Computed values

## pristine (0001) facet of Ti, ordered monolayer of the carboxylic acid C5H10O2 (R-COOH → RCOO* + ½ H2, R = butyl), surface density 5.39 molecules per nm², 2 in each cell
rev-vdW-DF2 results
remark: this kind of calculation missed its lab check; r2SCAN+rVV10's magnetism here may be an artefact; such changes were mostly too negative; a carboxylate has bent over, and binds through its carbon too; without spin, though the layer may be magnetic
change in work function on coating: -1.43 eV

## non-crystalline Ga<sub>2</sub>O<sub>3</sub>, Ga atom (bonded to 4 O at 1.80 to 1.90 Å) (the higher in coupling of 2 such), sample 8, generated by quenching, no defect introduced
r2SCAN with semicore states results
remark: such values missed their lab check; a learned potential made the glass
quadrupole coupling C_Q of ⁷¹Ga: 21.3 MHz